Computed values

Crystal	Symmetry	System	Method	Remark	ΔEf [eV per atom]	experiment
Mo5Nb	C2/m, #12	-	HSE	-	-0.1	-
eta-AuSn4	Ccce, #68	-	PET-MAD-S 1.6 (machine-learned potential)	-	0.0	AuSn4 (η, Aea2): formation enthalpy = -38.7 kJ/mol (273 K)
AsCuPZr2	P3m1, #156	2 + 2 superlattice	AM05	doubtful: it includes the strain energy of another functional's geometry	-1.0	-
CuNiRh4W2	P4/mmm, #123	1 + 1 superlattice	r²SCAN	-	-0.2	-